AcRuIrGe2 [I-4m2] by DFT (r2SCAN) -> σ_abs/V for a small spherical nanoparticle in water at λ = 400–700 nm 15 μm²/μm³, σ_abs/V for a small spherical nanoparticle in water at λ = 700–1350 nm 7.3 μm²/μm³